We ran r²SCAN+rVV10 on C₈H₄KNO₂ (P2₁/c, monoclinic) and found that its magnitude of e²qQ/h at the N site is 2.58 MHz and its highest-frequency N NQR line is 2.44 MHz.